formula & case & functional & remark & isotropic hyperfine parameter a for ²⁷Al [MHz] & ²⁷Al anisotropic hyperfine constant b (A∥ = a + 2b) [MHz] \\
\hline
w-AlN & complex formed by a C substitutional on N and a C substitutional on N, charge -1, spin 1/2, about Cs symmetry, nucleus: Al with 1 C at 1.91 Å and 3 N at 1.91 to 1.93 Å, 1.91 Å from the atom with the most spin & hybrid DFT (HSE06) & the isotropic part lacks core polarization & 9.98 & 1.96 \\
alpha-Al$_2$O$_3$ & complex formed by a Cl substitutional on O and a Zr substitutional on Al, charge 0, spin 1, about C1 symmetry, nucleus: Al with 6 O at 1.85 to 2.01 Å, 3.47 Å from the atom with the most spin & hybrid DFT (HSE06) & the ground state is unsure; the isotropic part lacks core polarization & 11.5 & 0.76 \\